First-principles data

With r2SCAN+rVV10, we obtain for SrPb2Cl6 (P-62m) a formation energy from the elements of -1.94 eV atom⁻¹. Calculations on CsFeI4 (I-4) with r2SCAN yield a formation energy from the elements of -0.89 eV atom⁻¹. Calculations on LiBiTe2 (R-3m) with r2SCAN+rVV10 yield a formation energy from the elements of -0.60 eV atom⁻¹. With r2SCAN, we obtain for DyReN2 (C2/m) a formation energy from the elements of -1.01 eV atom⁻¹. With r2SCAN, we obtain for vacancy-ordered double perovskite rubidium hexabromostannate a formation energy from the elements of -1.40 eV atom⁻¹. Calculations on K3ScSi2O7 (P6_3/mmc) with r2SCAN yield a formation energy from the elements of -2.92 eV atom⁻¹. Calculations on ZrSiP (Pnma) with PBEsol yield a formation energy from the elements of -0.92 eV atom⁻¹. With r2SCAN+rVV10, we obtain for CsLiTlAsO4 (Cmc21) a formation energy from the elements of -1.73 eV atom⁻¹. Calculations on Pd2CdH2 (I4/mmm) with r2SCAN yield a formation energy from the elements of -0.12 eV atom⁻¹. Calculations on Ac2Th2O6Te (Cmcm) with r2SCAN yield a formation energy from the elements of -3.69 eV atom⁻¹. Calculations on RhPd4GaPb2 (I4/mcm) with r2SCAN yield a formation energy from the elements of -0.27 eV atom⁻¹. Calculations on SrZn2P2 (P-3m1) with r2SCAN+rVV10 yield a formation energy from the elements of -0.84 eV atom⁻¹. Calculations on BaGe3 (I4/mmm) with r2SCAN yield a formation energy from the elements of -0.33 eV atom⁻¹. With r2SCAN, we obtain for PtGe2 (platinum digermanide) (Pnnm) a formation energy from the elements of -0.33 eV atom⁻¹. With r2SCAN, we obtain for MgSiF6 (magnesium silicofluoride) (R-3) a formation energy from the elements of -3.61 eV atom⁻¹. Calculations on BaMg2SnGe (P4/nmm) with r2SCAN+rVV10 yield a formation energy from the elements of -0.58 eV atom⁻¹. With optB86b-vdW, we obtain for Ca2BrF2 (R-3m) a formation energy from the elements of -3.02 eV atom⁻¹. With r2SCAN+rVV10, we obtain for GeAsSe (P-3m1) a formation energy from the elements of -0.15 eV atom⁻¹. With r2SCAN+rVV10, we obtain for LiPt2S3 (P6_3mc) a formation energy from the elements of -0.66 eV atom⁻¹. With r2SCAN+rVV10, we obtain for Rb3GeS3 (C2/m) a formation energy from the elements of -1.23 eV atom⁻¹. Calculations on MgCdS2 (P-4m2) with HSE06+D3 yield a formation energy from the elements of -1.17 eV atom⁻¹. Calculations on Ca2HgN (P6_3/mmc) with r2SCAN+rVV10 yield a formation energy from the elements of -0.83 eV atom⁻¹. With r2SCAN+rVV10, we obtain for Ruddlesden-Popper Rb3Cd2Cl7 a formation energy from the elements of -1.90 eV atom⁻¹. With r2SCAN, we obtain for SrAuSi3 (I4mm) a formation energy from the elements of -0.38 eV atom⁻¹.